DFT results

| formula | symmetry | case | theory | result |
|---|---|---|---|---|
| Cd₆S₅Te | R3 | +1% [11̄00] uniaxial strain | PBEsol | hole conductivity effective mass (directional harmonic mean) 0.320 m_e; E_strain 0.305 meV per atom; uniaxial stress (tension positive) 0.461 GPa |
| Hf₃Bi₂Sb | Cmcm | - | HSE12s | computed band gap E_g 0.0 eV |